DFT results

Calculations on the reaction O-H* + CrCp2 → O-Cr(C5H5)* + CpH (first ligand exchange) on α-cristobalite SiO2(101) with 4.9 Q3 silanols (single Si-OH) per nm² (slab model with a 1.63 nm² lateral cell) with HSE06-D3(BJ)//r²SCAN+rVV10 (remark: not checked against measurements) yield an adsorption energy before reaction (negative if bound) of -0.79 eV, an energy of the separated products relative to the separated reactants of 0.27 eV, a reaction energy ΔE, separated reactants → separated products, at the most favorable site found of -0.42 eV, an energy of the adsorbed products relative to the separated reactants, before desorption of -0.36 eV and a desorption energy E_des (gaseous product) of 0.63 eV.
With RPBE//r²SCAN+rVV10, we obtain for the etch step (*Ge)(*GeH)2Ge• + COF2(g) → (*Ge)(*GeH)2GeF + COF(g) (the dangling bond taking F from COF2) on Ge(110) surface with each topmost Ge atom bonded to one H atom (simulation box with 1.36 nm² in-plane area) (remark: not checked against measurements) a reactant adsorption energy (negative if bound) of 0.07 eV, a ΔE_rxn with reactants and products at infinite separation of 0.46 eV, a reaction energy before product desorption (relative to isolated reactants) of 0.50 eV and a desorption energy E_des of the volatile product of -0.04 eV.